## hydroxylated α-cristobalite SiO2(101) (single silanols, 4.9 OH/nm²), reaction O-SnBr3* + H2O → O-SnBr2(OH)* + HBr (co-reactant's ligand exchange; following O-H* + SnBr4 → O-SnBr3* + HBr; the grafted Sn is bonded to one O of the surface), lateral cell size 1.63 nm²
r2SCAN+rVV10 results
remark: so low a frequency is only rough
lower bound on the transition state's imaginary frequency: 36 cm-1